Computed values

r2SCAN ΔSCF gives an O atom (of a hydroxyl; neighbours Ga at 1.88 Å (which has 4 O), Zn at 2.15 Å (5 O), In at 2.32 Å (6 O); H at 1.023 Å; 1.02 Å from the defect) at interstitial H (charge +1; as a hydroxyl; nearest metals In at 2.5 Å, Ga at 2.6 Å, Zn at 2.6 Å, In at 2.6 Å and In at 2.7 Å) in a-In–Ga–Zn–O with cation ratio In:Ga:Zn = 3:1:1 (remark: a learned potential made the glass; without the cell's charged background, about 0.2 eV higher per unit of positive charge) a core-electron binding energy shift ΔCEBE of O 1s from the O mean in the defect-free film of 1.19 eV. LAK ΔSCF on r2SCAN geometries gives an O atom (bonded to 3 Hf at 2.03 to 2.08 Å; 0.2 Å from the defect's centre; 4.2 Å into the monoclinic HfO2(010) from the electrode's outer plane) at an O vacancy (4.1 Å into the monoclinic HfO2(010) from the electrode's outer plane) in a stack of monoclinic HfO2(010) between TiN(001) electrodes with 7.5 more O per nm² (remark: atoms' shifts narrowly missed their lab check; one small model of the interface; includes a wider rearrangement of the stack; atoms move off their sites; the defect has rebonded away from its first site; a lower structure may be missing; the shift's zero is unsure by a few tenths of an eV) an O 1s binding energy shift referenced to the average in defect-free monoclinic HfO2(010) at 3–5.5 Å from the metal of 0.01 eV. r2SCAN ΔSCF on HSE06 geometries predicts that an O atom (bonded to 1 H at 1.00 Å, 1 Ga at 1.86 Å and 2 Zn at 2.13 to 2.28 Å; bonded to the added H; 6.8 Å into the amorphous InGaZnO4 from the interface) at W on Ga's site with added H (charge +4; 6.8 Å into the amorphous InGaZnO4 from the interface) in a stack of amorphous SiO2 on amorphous InGaZnO4 (remark: atoms' shifts narrowly missed their lab check; one small model of the interface; includes a wider rearrangement of the stack; an unsure alignment) has a ΔEB(O 1s) referenced to the average line position inside the a-InGaZnO4 layer without the defect of 2.64 eV. r2SCAN ΔSCF on HSE06 geometries predicts that an O atom (bonded to 3 Al at 1.78 to 2.08 Å; 1.9 Å from the defect's centre; 2.5 Å into the amorphous Al2O3 from the interface at the C face (000-1) of 4H-SiC) at an O vacancy (charge +2; 2.1 Å into the amorphous Al2O3 from the interface at the C face (000-1) of 4H-SiC) in a stack of Al2O3/4H-SiC(0001) stack (remark: atoms' shifts narrowly missed their lab check; one small model of the interface; includes a wider rearrangement of the stack) has a ΔEB(O 1s) referenced to the average line position inside the a-Al2O3 layer without the defect of 0.22 eV. HSE06 ΔSCF on r2SCAN+rVV10 geometries predicts that an O atom (in C10H10O3Y; bonded to 2 O) of the adsorbed product of the step O-Y(C5H5)2* + O3 → O-Y(C5H5)(C5H5O3)* (earlier: YCp3 binds at O-H and loses Cp as CpH) on α-cristobalite SiO2(101) with 4.9 single silanols per nm² (coverage 0.61 per nm²) (remark: not checked against measurements; the product may have lower forms; less sure, as electrons probably drifted into a level that the hole pulls down) has an O 1s XPS binding-energy shift relative to O bonded to 2 O in O3 gas of -7.39 eV. HSE06 ΔSCF on r2SCAN geometries gives the H_i–Y_La center in A-lanthanum(III) oxide (charge +1, atom: O with 1 H at 0.98 Å, 5 La at 2.71 to 2.93 Å, 1 O at 2.87 Å and 1 Y at 3.09 Å, 1.0 Å from the defect) (remark: such values missed their lab check) an O 1s BE shift referenced to the same crystallographic site in the pristine host of 2.78 eV and an O 1s BE shift referenced to the mean over O sites in the pristine host of 2.52 eV. LAK ΔSCF on r2SCAN geometries predicts that an O atom (neighbours Ga at 1.87 Å (which has 4 O), Zn at 1.95 Å (4 O), Zn at 2.24 Å (5 O), In at 2.26 Å (6 O); 2.58 Å from the defect) at an O vacancy (charge +2; the missing O was bonded to 1 In, 1 Ga and 2 Zn; nearest metals Zn at 2.2 Å, Zn at 2.4 Å, Ga at 2.5 Å, In at 2.6 Å and Ga at 3.5 Å) in amorphous InGaZnO4 (a-InGaZnO4) (remark: not checked against measurements; a learned potential made the glass; without the cell's charged background, about 0.2 eV higher per unit of positive charge) has a core-electron binding energy shift ΔCEBE of O 1s from the O mean in the defect-free film of 0.48 eV. LAK ΔSCF on r2SCAN geometries gives an added O atom (bonded to 1 Hf at 2.04 Å and 3 Ti at 2.13 to 2.15 Å; 1.2 Å outside the electrode's outer plane that the polarization points towards) at interstitial O (1.2 Å outside the electrode's outer plane that the polarization points towards) in a stack of orthorhombic Hf0.5Zr0.5O2 between TiN(111) electrodes with 5.6 more O per nm² (remark: atoms' shifts narrowly missed their lab check; one small model of the interface; the oxide has a head-to-head domain wall; includes a wider rearrangement of the stack; atoms move off their sites; the shift's zero is unsure by a few tenths of an eV) an O 1s core-level shift vs. the average line 3–5.5 Å from the metal in pristine orthorhombic Hf0.5Zr0.5O2 of -0.34 eV. r2SCAN ΔSCF gives an O atom (of a hydroxyl; neighbours Zn at 1.94 Å (which has 4 O), In at 2.02 Å (4 O); H at 1.025 Å; 1.02 Å from the defect) at an O vacancy holding two H (charge +2; as one H on metal and a hydroxyl; the missing O was bonded to 2 In and 2 Zn; nearest metals Zn at 1.9 Å, Zn at 1.9 Å, In at 2.6 Å, In at 2.9 Å and Zn at 3.3 Å) in amorphous oxide of In and Zn in the atomic ratio 1:5 (remark: a learned potential made the glass; without the cell's charged background, about 0.2 eV higher per unit of positive charge) a core-electron binding energy shift ΔCEBE of O 1s from the O mean in the defect-free film of 0.83 eV. RPBE ΔSCF on r2SCAN+rVV10 geometries predicts that an O atom (in C5MoO5; bonded to C, and to Co of the surface; one of 2 alike) of the adsorbed product of the step Mo(CO)6 → Mo(CO)5* + CO* on bare Co(0001) slab (coverage 1.19 per nm²) (remark: not checked against measurements; the product may have lower forms) has a core-level shift (CLS) of O 1s, after addition of the surface's pre-adsorption work function, with respect to O bound to C in the free hexacarbonylmolybdenum(0) molecule of -3.86 eV. LAK ΔSCF on r2SCAN geometries gives an O atom (bonded to 3 Zr at 2.02 to 2.12 Å; 3.5 Å from the defect's centre; 4.2 Å into the monoclinic ZrO2(010) from the electrode's outer plane) at interstitial F (2.1 Å into the monoclinic ZrO2(010) from the electrode's outer plane) in a stack of monoclinic ZrO2(010) sandwiched between TiN(001) electrodes with an excess of 5.5 O atoms/nm² (remark: atoms' shifts narrowly missed their lab check; one small model of the interface; includes a wider rearrangement of the stack) an O 1s binding energy shift with respect to the same atom without the defect of 0.34 eV. HSE06 ΔSCF on r2SCAN+rVV10 geometries gives an O atom (bonded to C, and to Hf of the surface; one of 2 alike) of intact adsorbed Mo(CO)6 on fluorinated monoclinic HfO2(001), with 7.6 bridging F per nm² (coverage 0.95 per nm²) (remark: not checked against measurements; one of several forms of this termination; the surface is metastable, as it has a lower form) a ΔEB(O 1s) vs. O bonded to C in gas-phase molybdenum hexacarbonyl of 0.12 eV. r2SCAN ΔSCF predicts that an O atom (neighbours Ga at 1.82 Å (which has 4 O), In at 2.25 Å (6 O), In at 2.31 Å (6 O), In at 2.39 Å (6 O); 2.19 Å from the defect) at an O vacancy (charge +2; the missing O was bonded to 2 In and 1 Ga; nearest metals In at 2.0 Å, In at 2.3 Å, Ga at 2.5 Å, In at 3.1 Å and In at 3.4 Å) in a-In–Ga–Zn–O with cation ratio In:Ga:Zn = 2:1:1 (remark: not checked against measurements; a learned potential made the glass; includes a lasting rearrangement of the glass; without the cell's charged background, about 0.2 eV higher per unit of positive charge) has a core-electron binding energy shift ΔCEBE of O 1s from the O mean in the defect-free film of 0.68 eV. HSE06 ΔSCF on r2SCAN geometries predicts that an O atom (neighbours In at 2.06 Å (which has 4 O), In at 2.15 Å (6 O), In at 2.29 Å (6 O); 2.64 Å from the defect) at interstitial H (charge -1; as H on metal; nearest metals Zn at 1.8 Å, In at 2.0 Å, In at 2.1 Å, Zn at 2.9 Å and Zn at 2.9 Å) in amorphous oxide of In and Zn in the atomic ratio 1:2 (remark: not checked against measurements; a learned potential made the glass; usually not the lowest form at this charge; includes a lasting rearrangement of the glass; without the cell's charged background, about 0.2 eV higher per unit of positive charge) has a core-electron binding energy shift ΔCEBE of O 1s from the O mean in the defect-free film of -0.79 eV. HSE06 ΔSCF predicts that an O atom (bonded to 3 Ga at 1.88 to 1.91 Å; 2.7 Å from the defect's centre; 1.0 Å into the β-Ga2O3 from the interface) at interstitial H (charge -1; 1.1 Å into the amorphous Al2O3 from the interface) in a stack of amorphous Al2O3 on β-Ga2O3(-201) (remark: atoms' shifts narrowly missed their lab check; one small model of the interface; the glass has partly ordered) has a total O 1s core-level shift referenced to the mean line of defect-free β-Ga2O3 of -0.91 eV. LAK ΔSCF on r2SCAN geometries gives an added O atom (bonded to 1 Al at 1.86 Å and 2 Hf at 2.02 to 2.20 Å; 1.9 Å into the monoclinic HfO2(001) from the electrode's outer plane) at interstitial O (1.9 Å into the monoclinic HfO2(001) from the electrode's outer plane) in a stack of monoclinic HfO2(001) between Ti3AlC(001) electrodes (remark: atoms' shifts narrowly missed their lab check; one small model of the interface; the stack's own moments are left out; the shift's zero is unsure by a few tenths of an eV) an O 1s binding energy shift referenced to the average in defect-free monoclinic HfO2(001) at 3–5.5 Å from the metal of -0.89 eV.